According to r2SCAN, Cr2Ni9Zn in P4/mmm has a net magnetization of 0.22 μB/atom.
According to r2SCAN, VRh2O6 in #150 has a net magnetization of 0.11 μB/atom.
According to r2SCAN+rVV10, Sr6Si2ON in #225 has a net magnetization of 0.00 μB/atom.
At the r2SCAN level, PbTlRb2F6 in #5 shows a net magnetization of 0.00 μB/atom.
At the r2SCAN level, CuVP2O8 in #11 shows a net magnetization of 0.00 μB/atom.
According to r2SCAN, Pt4TiSr2Ge3 in #115 has a net magnetization of 0.00 μB/atom.
At the r2SCAN level, AuCu3-type UGe3 shows a net magnetization of 0.00 μB/atom.
According to r2SCAN, Ba5Pt2O11 in #15 has a net magnetization of 0.00 μB/atom.
At the r2SCAN+U level, NiCO3 in #33 shows a net magnetization of 0.00 μB/atom.
At the r2SCAN level, inverse spinel Ga2CuO4 in #74 shows a net magnetization of 0.00 μB/atom.
At the r2SCAN level, InIrHf2 in #123 shows a net magnetization of 0.00 μB/atom.
According to r2SCAN, GaCrMo2 in #40 has a net magnetization of 0.00 μB/atom.
At the r2SCAN+U level, Ti2Cu2La2Ba2O11 in #123 shows a net magnetization of 0.00 μB/atom.
According to r2SCAN, Ni14CrSi in #123 has a net magnetization of 0.30 μB/atom.
At the r2SCAN level, Pd4WV in #123 shows a net magnetization of 0.00 μB/atom.
According to r2SCAN+U, VNb3Ra4O12 in #229 has a net magnetization of 0.10 μB/atom.
At the r2SCAN level, PuTlNa2O6 in #14 shows a net magnetization of 0.00 μB/atom.
At the r2SCAN level, TlCu6O8Br in Fm-3m shows a net magnetization of 0.12 μB/atom.
According to r2SCAN, YUPt6 in P4/mmm has a net magnetization of 0.20 μB/atom.
According to r2SCAN, AuNiF in #36 has a net magnetization of 0.00 μB/atom.
At the r2SCAN+rVV10 level, C10H26Cl2N6NiO8 in #2 shows a net magnetization of 0.04 μB/atom.
At the r2SCAN+U level, NiPbBaF6 in #143 shows a net magnetization of 0.22 μB/atom.
According to r2SCAN, NiNaH3 in #221 has a net magnetization of 0.00 μB/atom.
According to r2SCAN+rVV10, PuInMgCl6 in #163 has a net magnetization of 0.56 μB/atom.
At the r2SCAN level, Ga3Y10Si3 in #189 shows a net magnetization of 0.02 μB/atom.
According to r2SCAN, Ni2AuSe3 in P-3m1 has a net magnetization of 0.00 μB/atom.
At the r2SCAN+rVV10 level, LaTiTe3 in C2/m shows a net magnetization of 0.20 μB/atom.
According to r2SCAN, Rh2VSr in #123 has a net magnetization of 0.18 μB/atom.
According to r2SCAN, V2CuAg2BaO8 in #2 has a net magnetization of 0.00 μB/atom.
At the r2SCAN+U+rVV10 level, MnCuK2Cl5 in #36 shows a net magnetization of 0.00 μB/atom.
According to r2SCAN, IrAgAc2O8 in #2 has a net magnetization of 0.00 μB/atom.
According to r2SCAN, GaInZn2Sc4 in #166 has a net magnetization of 0.00 μB/atom.